Calculated properties

| formula | system | theory | remark | mean bond length ⟨r⟩ of the stretching bonds [Å] | Cartesian interatomic force constant along the bond [eV/Å²] |
|---|---|---|---|---|---|
| bare buckled-dimer Si(100)-p(2×2) surface | band of the Si-Cl stretch of Cl bonded to Si (mixed with the motion of the slab's own bonds; one mode per cell) at the reacting site after the step SiMe3Cl → SiMe3* + Cl*, slab model with a cell area of 1.2 nm² | r2SCAN+rVV10 | the product may have lower forms | 2.089 | 12.7 |